Crystal & Space group & System & Functional & Remark & Result & expt. \\
\hline
CsLiSO & P3m1, trigonal & lattice parameters set to RbLiSO values & HSE06@PBE & - & computed E$_{g}$^dir 2.284 eV & - \\
GaSnC2 & R-3m & at 7.5 GPa & LDA+SOC & - & DOS near E$_{F}$ (about ±0.2 eV) 0.431 states/eV per atom; average v$_{F}$ 6.450 10⁵ m/s & - \\
W$_{4}$Mo$_{3}$ & Fmmm, orthorhombic & - & EAM (force field) & - & bulk modulus B$_{0}$ 295 GPa & - \\
FeCl$_{2}$ & C2/m, monoclinic & +1.5% uniaxial deformation along [010], cell otherwise fixed & PBEsol & not the ground state & maximum local spin moment 3.369 μB & unstrained FeCl2 (hexagonal, R-3m): ordered moment 4.4 μB (for Fe, neutron diffraction) \\
ZrO$_{2}$ & P4$_{2}$/nmc, tetragonal & under uniaxial strain of +1% in the [001] direction & CHGNet 0.3.0 (machine-learned potential) & - & energy relative to the unstrained structure 0.443 meV per atom; uniaxial stress (tension positive) 1.557 GPa & - \\
Ga$_{3}$AlO$_{6}$ & R3, rhombohedral & - & PBE & - & electron effective mass m* 0.26 m_e & - \\
ZrNb2Si3O12 & P1 & - & PBEsol & - & ΔE$_{f}$ -2.76 eV per atom & - \\
demicheleite-(Br) (BiSBr) & Pnma, orthorhombic & under uniaxial strain of +2.4% in the [010] direction & LDA & - & hole effective mass (harmonic mean over directions) 1.115 m_e & - \\
TiO$_{2}$ & P4$_{2}$/nmc, tetragonal & - & PBE & without LO-TO splitting & top zone-centre optical mode 638 cm⁻¹ & TiO2 (rutile, P42/mnm): highest zone-centre phonon 826 cm⁻¹ (B2g, highest Raman-active mode) \\
Ca$_{2}$OF$_{2}$ & Cmmm, orthorhombic & under an applied pressure of 3 GPa & r2SCAN & - & electron effective mass m* 0.66 m_e & - \\
zinc-blende ZnS & F-43m, cubic & - & PBE0@PBE & - & computed E$_{g}$^dir 4.160 eV & band gap 3.6 eV (β, 0 K) \\
HfSSe & C2/m, monoclinic & - & rev-vdW-DF2 & without LO-TO splitting & top zone-centre optical mode 305 cm⁻¹ & - \\
TaTi$_{3}$Si$_{4}$ & Pmmm, orthorhombic & under an applied pressure of 1.5 GPa & r2SCAN & - & DOS near E$_{F}$ (about ±0.2 eV) 0.538 states/eV per atom & - \\
Ba$_{2}$ZrTiO$_{6}$ & P4/mmm, tetragonal & (001) biaxial strain, ε = -0.75% & optB88-vdW & - & electron effective mass m* 0.65 m_e & - \\
Ga$_{4}$AlAs$_{5}$ & Imm2, orthorhombic & under uniaxial strain of +1.5% in the [010] direction & SevenNet-0 (machine-learned potential) & - & energy relative to the unstrained structure 1.262 meV per atom; uniaxial stress (tension positive) 1.122 GPa & - \\
RuSi$_{2}$ & Fm-3m, cubic & - & vdW-DF-cx & - & lowest optical phonon frequency at Γ (imaginary shown as negative) 252.9 cm⁻¹ & - \\